We ran scalar-relativistic PBE0 on an isolated pair of neutral P and K atoms (lowest electronic state found, relative to the separate atoms) (remark: not checked against measurements) and found that its interaction energy (1.6 Å apart) is 6.949 eV, its interaction energy (1.8 Å apart) is 3.452 eV, its interaction energy (2 Å apart) is 1.778 eV, its interaction energy (2.2 Å apart) is 0.354 eV, its interaction energy (2.4 Å apart) is -0.509 eV and its interaction energy (2.6 Å apart) is -0.969 eV. When a C atom (in C12H33HfN4; bonded to 3 H and N; one of 4 alike) of reacted Hf(NEtMe)4 (turned into C12H33HfN4 (with H from the slab, on O)) on a-Al2O3 (7.2 OH/nm²) (coverage 0.45 per nm²) is calculated with HSE06 ΔSCF on r2SCAN+rVV10 geometries (remark: its lab check passed, but had no case like this; one small patch, and a learned potential made the glass; the surface is metastable, as it has a lower form; other products may be lower), the core-level C 1s binding energy (from the vacuum level of the adsorbate-free surface, calibrated to one measured line) is 290.66 eV. When an ordered monolayer of the phosphonic acid C4H11O3P (R-PO(OH)2 → RPO3* + H2, R = butyl) on (0001) face of bare ruthenium (3.97 molecules per nm², 1 per cell) is calculated with rev-vdW-DF2 (remark: this kind of calculation missed its lab check; such changes were mostly too negative), the change in work function on coating is -1.21 eV. When Rh(211) with adsorbed N2 is calculated with rev-vdW-DF2 (remark: this method missed its lab check), the adsorption energy (negative if bound) is -0.83 eV and the formation energy (against NH3(g) and H2(g)) is 0.86 eV. When (110) cleavage through a layer of substitutional S on Mo sites in Mo [#229] (3.56 S per nm² or 1 per 4 primitive cells of the plane, neutral cell, cut between atomic planes 2.23 Å apart) is calculated with RPBE on rescaled r2SCAN geometries (remark: not checked against measurements), the relaxed work of separation (both faces together) is 3.73 J/m². When the reaction Si-O + NH3 → Si-NH2 + H-O of one molecule with one Si-O bond in amorphous SiOₓ with x = 1.75 (modelled as Si40O70) (at one 1.63 Å bond picked as typical, with the attacked Si bonded to 3 O and 1 Si, and the leaving O to 2 Si at an angle of 144° to the bond) is calculated with r2SCAN+rVV10 (remark: not checked against measurements; the glass is a bond-switching model), the energy of the molecule beside the bond before it reacts (relative to the free gas and the empty glass) is -0.56 eV. When the splitting of surface-bound NiO into adsorbed nickel and oxygen atoms on Ni(111) is calculated with harmonic transition-state theory on optB88-vdW//rev-vdW-DF2 (remark: the same calculation in rev-vdW-DF2 missed its lab check on barriers; the saddle has no imaginary mode on a rigid slab), the log10 of the forward rate constant in s⁻¹ (200 °C) is 11.4, the log10 of the forward rate constant in s⁻¹ (300 °C) is 11.6, the log10 of the forward rate constant in s⁻¹ (400 °C) is 11.7 and the log10 of the backward rate constant in s⁻¹ (300 °C, per site at unit coverages) is 10.5. When a surface O atom (bonded to Hf, and to Zr of the adsorbate; accepting an H bond from O; 1.3 Å below the adsorbate-free surface's top heavy atom) beside intact adsorbed ZrCl4 on a-HfO2 (6.7 OH/nm²) (coverage 0.84 per nm²) is calculated with PBEsol ΔSCF on r2SCAN+rVV10 geometries (remark: its lab check passed, but had no case like this; one small patch, and a learned potential made the glass; a bond of the surface opens), the core-level O 1s binding energy (from the vacuum level of the adsorbate-free surface, calibrated to one measured line) is 534.82 eV and the core-level O 1s binding-energy shift (relative to the substrate's own line) is 0.31 eV. We ran r2SCAN on the symmetric [010] tilt grain boundary on the (101) plane in beta-tin (remark: this method missed its lab check; r2SCAN puts another bulk phase lower; sensitive to the k-points) and found that its grain boundary energy is 0.082 J/m² and its excess volume per area is 0.13 Å. When V_As in zinc-blende GaAs (in its lowest form at each charge) is calculated with HSE06, the change in formation energy at a hydrostatic volume change of -1.5% (charge -1, Fermi level at the valence band top) is -184 meV, the change in formation energy at a hydrostatic volume change of +1.5% (charge -1, Fermi level at the valence band top) is 163 meV, the change in formation energy at -2% biaxial strain in the (001) plane in the most favourable orientation (charge -1, Fermi level at the valence band top) is -774 meV, the change in formation energy at +2% biaxial strain in the (001) plane in the most favourable orientation (charge -1, Fermi level at the valence band top) is -76 meV, the change in formation energy at -1% strain under uniaxial stress along [110] in the most favourable orientation (charge -1, Fermi level at the valence band top) is -219 meV and the change in formation energy at +1% strain under uniaxial stress along [110] in the most favourable orientation (charge -1, Fermi level at the valence band top) is -18 meV. We ran a collision-limit estimate on ωB97M(2)//PBE0-D3(BJ) on the gas-phase reaction MoOCl4 → MoOCl3 + Cl (remark: not checked against measurements) and found that its log10 of an upper bound on the high-pressure rate constant in s⁻¹ (200 °C) is -4.2, its log10 of an upper bound on the high-pressure rate constant in s⁻¹ (300 °C) is -0.4 and its log10 of an upper bound on the high-pressure rate constant in s⁻¹ (400 °C) is 2.3. We ran transition-state theory on r2SCAN+rVV10 on an isolated Cu adatom on W(110) whose top layer contains Pd at a fraction of 1/4 (remark: not checked against measurements; the added element's arrangement is assumed; the prefactor is assumed, and may be tenfold off) and found that its rate per path of exchange with a surface atom (25 °C) is 85 s⁻¹, its rate per path of exchange with a surface atom (100 °C) is 10000 s⁻¹, its rate per path of exchange with a surface atom (250 °C) is 2.4e+06 s⁻¹ and its rate per path of exchange with a surface atom (400 °C) is 4.8e+07 s⁻¹. When CN(ads) → C(ads) + N(ads) on CoAl(110) with Al/Co termination is calculated with rev-vdW-DF2 (remark: this method missed its lab check), the activation barrier from the adsorbed reactant is 1.96 eV. We ran r2SCAN+rVV10 on the reaction Si-CH3 + HF → Si-F + CH4 of one molecule with one Si-CH3 bond in amorphous organosilicate dielectric (SiCOH) averaging 0.33 methyl groups per silicon atom (simulated as Si30C10O55H30) (at the bond with the lowest transition state found) (remark: barely checked against measurements; the glass is a bond-switching model; probably about 0.2 eV too low, to judge by coupled cluster on molecules) and found that its activation barrier (from the molecule's lowest state beside the bond) is 1.64 eV. When Zn on Be's site in wurtzite BeO [P63mc] is calculated with DD-RSH-CAM (remark: a charge may not be stable), the highest stable charge is 2 e. When a nearest-neighbor H_i–N_i pair in 4H-SiC [#186] (4H polytype, charge 0, Cs symmetry, local vibrational mode: the 4th highest of 8, a bend or wag of H across its bond to C) is calculated with r2SCAN, the share of the mode's kinetic energy (on the defect's H) is 0.77, the share of the mode's kinetic energy (on a C 1.09 Å from the defect's H) is 0.19 and the angle of the motion from the c axis (for the defect's H) is 90 degrees.